{"compound": "clean (100)-oriented TiN surface", "system": "TiBr4 adsorbed, 1.16 nm² cell", "method": "RPBE//r2SCAN+rVV10", "remark": "not checked against measurements", "non-dissociative adsorption energy (negative if bound) [eV]": -1.94}
{"compound": "Mo(110) + (2×1)-O(3-fold hollow) at θ = 1/2", "system": "tricarbonyl(trimethylenemethane)ruthenium adsorbed on a full inhibitor layer of aniline (bound by aniline → C6H6N* + ½ H2; 3.9 per nm²), less one molecule per cell,, 1.82 nm² cell", "method": "transition-state theory on r2SCAN+rVV10", "remark": "not checked against measurements; with estimated vibrations", "Ea(molecular desorption, 250 °C) in the Arrhenius rate law [eV]": 0.49, "log₁₀ of the Arrhenius prefactor for desorption of the intact molecule, in s⁻¹, at 250 °C": 17.6, "log10 of the rate coefficient for molecular desorption in s⁻¹ at 150 °C": 11.7, "log10 of the rate coefficient for molecular desorption in s⁻¹ at 250 °C": 12.8}